Simulation summary

Calculations on SrMgAgSn2 (I-4m2) with DFT-r2SCAN yield a B0 of 49 GPa. Calculations on orthorhombic CsF₃OV (Pbam, No. 55) with r²SCAN+U yield a Cs-site Vzz of 1.66 ×10²¹ V/m², a ηQ(Cs) of 0.64, a Cs quadrupolar coupling constant CQ (absolute value) of 0.138 MHz, a highest zero-field quadrupole resonance frequency of the Cs nuclei of 0.028 MHz, a V-site Vzz of -4.64 ×10²¹ V/m² and a ηQ(V) of 0.21.